First-principles data

crystal & case & functional & remark & ²⁹Si Fermi contact term [MHz] & axial spin-dipolar term b of the ²⁹Si A-tensor (A∥ = a$_{iso}$ + 2b) [MHz] \\
\hline
Si-I & Sn$_{Si}$-N$_{Si}$, charge 0, spin 1/2, about C3v symmetry, nucleus: Si with 4 Si at 2.35 to 2.37 Å, 7.63 Å from the atom with the most spin, mean of 3 alike & r2SCAN on HSE06 geometries & rough, as it's sensitive to the k-mesh; the isotropic part lacks core polarization & -10.7 & -0.50 \\